formula; space group; system; functional; zero-frequency dielectric constant ε(0) given to AMSET; effective polar optical phonon energy [meV]
Y₂TeSe₂; Immm; temperature: 600, carriers: holes, doping: 19; phonons at Γ and the response to a field (r2SCAN+rVV10); 14.4; 26
K₃P; P6₃/mmc; -; phonons at Γ and the response to a field (r2SCAN+rVV10); 11.8; 21
Sr₃TaSb₃O; Pnma; -; phonons at Γ and the response to a field (r2SCAN+rVV10); 12.9; 20
Cs₂TeSe₃; P2₁/c; -; phonons at Γ and the response to a field (r2SCAN+rVV10); 6.4; 12
In₄Sb₂Se₉; P-3c1; -; phonons at Γ and the response to a field (r2SCAN); 43.5; 20
rhombohedral Sb2Te3; R-3m; -; phonons at Γ and the response to a field (r2SCAN+D4); 152.1; 17
KTiPSe5; C2/m; -; phonons at Γ and the response to a field (r2SCAN+rVV10); 12.5; 18
Ga2SiTe; I-42d; -; phonons at Γ and the response to a field (r2SCAN+rVV10); 14.5; 24
ZnBeTe₂; P-4m2; temperature: 900, carriers: electrons, doping: 19; phonons at Γ and the response to a field (r2SCAN+rVV10); 9.3; 33
AgCuZnSiSe₄; I-4; -; phonons at Γ and the response to a field (r2SCAN); 10.6; 27
Cu₂HgSiS₄; Pmn2₁; -; phonons at Γ and the response to a field (r2SCAN+rVV10); 12.2; 20
MgZnTeSe; R3m; -; phonons at Γ and the response to a field (r2SCAN); 8.5; 32